Computed values

the first intermediate in the aqueous cleavage of the Si-Si bond of Si(OSiH3)(SiH3)2-SiH3 (a cluster model of silicon under its native oxide) by F⁻ (3 further explicit waters, etchant at 1 mol/L, associative path; at this point: adduct) was studied in ωB97M-V/SMD//B3LYP-D4, where its Si-Si Wiberg bond order (bond to the leaving group) equals 0.95, its IAO net charge q(Si) of the central atom equals 0.56 e, its intrinsic atomic orbital (IAO) charge of the departing silicon equals 0.37 e and its new-bond Si–F Wiberg index equals 0.30.
Within ωB97M-V/SMD//B3LYP-D4, the first transition state in the aqueous cleavage of the Si-Si bond of Si(OH)2F-SiH3 (a cluster model of silicon) by water (3 further explicit waters, in pure water, associative path; at this point: Si-O forms and H transfer) is found to have a Si-Si Wiberg bond order (bond to the leaving group) of 0.88, an IAO net charge q(Si) of the central atom of 1.56 e, an intrinsic atomic orbital (IAO) charge of the departing silicon of 0.27 e and a WBI of the forming Si–O bond of 0.47.
the first transition state in the aqueous cleavage of the Si-Si bond of Si(SiH3)(OH)2-SiH3 (a cluster model of silicon) by HF with H3O⁺ (3 further explicit waters, etchant at 1 mol/L, its parts already together, associative path; at this point: Si-F forms and H transfer) was studied in ωB97M-V/SMD//B3LYP-D4, where its Si-Si Wiberg bond order (bond to the leaving group) equals 0.87, its IAO net charge q(Si) of the central atom equals 1.12 e, its intrinsic atomic orbital (IAO) charge of the departing silicon equals 0.25 e and its WBI of the forming Si–F bond equals 0.22.
Within ωB97M-V/SMD//B3LYP-D4, the fifth transition state in the aqueous oxidation of the Si-Si bond of SiF3-SiH3 (a cluster model of silicon) by HO2⁻ (3 further explicit waters, etchant at 1 mol/L, multistep oxidation; at this point: Si-O forms, Si-Si breaks, O-O breaks and H transfer) is found to have a Si-Si Wiberg bond order (bond to the leaving group) of 0.63, an IAO net charge q(Si) of the central atom of 1.77 e and an intrinsic atomic orbital (IAO) charge of the departing silicon of 0.30 e.
Within ωB97M-V/SMD//B3LYP-D4, the first intermediate in the aqueous cleavage of the Si-Si bond of SiH(SiH3)2-SiH3 (a cluster model of silicon) by water (helped by ethylenediamine) (3 further explicit waters, etchant at 1 mol/L, associative path; at this point: adduct) is found to have a Si-Si Wiberg bond order (bond to the leaving group) of 0.96, an IAO net charge q(Si) of the central atom of 0.27 e, an intrinsic atomic orbital (IAO) charge of the departing silicon of 0.35 e and a new-bond Si–O Wiberg index of 0.36.
the second intermediate in the aqueous cleavage of the Si-Si bond of SiH(SiH3)2-SiH3 (a cluster model of silicon) by OH⁻ with N(CH3)4⁺ (3 further explicit waters, etchant at 1 mol/L, its parts already together, associative path; at this point: with the bond broken and a new group on the center) was studied in ωB97M-V/SMD//B3LYP-D4, where its Si-Si Wiberg bond order (bond to the leaving group) equals 0.03, its IAO net charge q(Si) of the central atom equals 0.64 e, its intrinsic atomic orbital (IAO) charge of the departing silicon equals -0.22 e and its new-bond Si–O Wiberg index equals 0.75.
Within ωB97M-V/SMD//B3LYP-D4, aqueous SiH2(OH)-SiH2BH3⁻ (before any attack on the bond shown by the dash) (remark: continuum solvation is poor at so high a charge) is found to have a Si-Si Wiberg bond order (bond to the leaving group) of 0.97, an IAO net charge q(Si) of the central atom of 0.82 e, an intrinsic atomic orbital (IAO) charge of the departing silicon of 0.30 e, a highest occupied orbital eigenvalue εH of -8.470 eV and an E(LUMO) (may correspond to a diffuse state) of 0.913 eV.
the second transition state in the aqueous cleavage of the Si-Si bond of SiH2(OH)-SiH2F (a cluster model of silicon) by water (3 further explicit waters, in pure water, associative path; at this point: Si-Si breaks and 2 H transfers) was studied in ωB97M-V/SMD//B3LYP-D4, where its Si-Si Wiberg bond order (bond to the leaving group) equals 0.31, its IAO net charge q(Si) of the central atom equals 1.26 e and its intrinsic atomic orbital (IAO) charge of the departing silicon equals 0.30 e.